Crystal; Case; Method; Remark; Energy change of the surface reaction, each species adsorbed on its own [eV]
step in which adsorbed CH3CH2C(O)CHCHCHCHCH and adsorbed O react to give adsorbed CH3CH2C(O)CHCHCCHCH and adsorbed OH on Mo(110); -; r²SCAN+rVV10//rev-vdW-DF2; not checked against measurements; 0.62
the reaction acac* + N2H4* → Hacac* + NH2NH* on Rh(211); Hacac: acetylacetone (enol), acac: acetylacetonate; r²SCAN+rVV10//rev-vdW-DF2; "not checked against measurements; the slab's lower magnetic state isn't used"; -0.12